Simulation summary

LiAlH2 (#63)
functional: LAK
remark: doubtful: it includes the strain energy of another functional's geometry
formation energy: -0.13 eV/atom

In3Ga4Sb7 (R3m)
functional: TM
remark: doubtful: it includes the strain energy of another functional's geometry
formation energy: -0.03 eV/atom

BaMgPt2In (#119)
functional: TM
formation energy: -0.63 eV/atom

Hf2TiRh9 (#164)
functional: r2SCAN meta-GGA
formation energy: -0.74 eV/atom

K2LiSb (R3m)
functional: DFT (PBEsol)
formation energy: -0.44 eV/atom

magnesium metasilicate (#12)
functional: DFT (PBEsol)
formation energy: -2.84 eV/atom
observed: MgSiO3 (enstatite, Pbca): formation enthalpy = -1549 kJ/mol (298 K)

Ti6PtSn2 (#189)
functional: r2SCAN meta-GGA
formation energy: -0.49 eV/atom

AgTaWMo (#6)
functional: HSE06 hybrid DFT
remark: doubtful: it includes the strain energy of another functional's geometry
formation energy: 0.38 eV/atom

In2AlGaAs2Sb2 (#6)
functional: PET-OMat-S (machine-learned potential)
formation energy: -0.19 eV/atom

RuAl5 (#140)
functional: r2SCAN+rVV10
formation energy: -0.33 eV/atom

Ru2CdAl3 (#65)
functional: SevenNet-l3i5 (machine-learned potential)
formation energy: -0.49 eV/atom

Li3Lu2ScSe6 (P-31m)
functional: r2SCAN meta-GGA
formation energy: -1.87 eV/atom